At the PBE level, HfGeO4 in Cmmm shows a m_h* (harmonic average over directions) of 1.668 m0.
At the LAK level, B2 LiMg in #221 shows a DOS within ~0.2 eV of E_F of 0.381 states/eV per atom and a ⟨v_F⟩ of 9.715 10⁵ m/s.
At the PBE level, Mg3Zn5O8 in Imm2 (+1.5% biaxial strain in the (010) plane) shows a unit-cell parameter a of 6.687 angstrom, a lattice parameter b of 7.793 angstrom, a length of lattice vector c of 8.020 angstrom, a D_calc of 4.194 g/cc, a mean nearest-neighbor separation of 1.982 angstrom and a shortest O–neighbor distance in the first coordination shell of 1.979 angstrom.
According to PET-OMat-S (machine-learned potential), rhombohedral TiSi4C5 in #160 has a mean atomic volume of 11.0 Å3/atom.
According to PBE, trigonal WSiC2 in #156 (-1.2% biaxial strain in the (10-10) plane) has a mean atomic volume of 11.5 Å3/atom.
At the rev-vdW-DF2 level, rhombohedral Ge3Ga2Te6 in #160 (+2% biaxial strain in the (0001) plane, other dimensions held) shows a DOS within ~0.4 eV of E_F of 0.334 states/eV per atom, a strain energy E_s of 6.908 meV atom⁻¹ and an average in-plane stress (tensile positive) of 1.983 GPa.
At the PBEsol+SOC level, a 2D sheet of ReVS4 shows an ionisation energy of 5.66 eV.
At the PBEsol level, monoclinic ordered ZnS0.75Se0.25 in #6 shows a formation energy per atom of -0.78 eV atom⁻¹.
According to PBE, monoclinic GaAuCa6 in #12 has a DOS within ~0.2 eV of E_F of 0.997 states/eV per atom.
According to PBE, tetragonal ordered Mg0.75Zn0.25S0.5Se0.5 in #139 (+2.25% uniaxial strain along [100]) has a mean atomic volume of 19.3 Å3/atom.
At the PBEsol level, monoclinic FeRuS4 in #10 (+0.5% biaxial strain in the (010) plane) (remark: without LO-TO splitting) shows a highest Γ-point phonon frequency of 473 cm⁻¹.
At the r2SCAN level, tetragonal ordered Zr0.5Ti0.5Se2 in #119 (+4.5% biaxial strain in the (001) plane) (remark: doubtful) shows a DOS within ~0.2 eV of E_F of 0.100 states/eV per atom.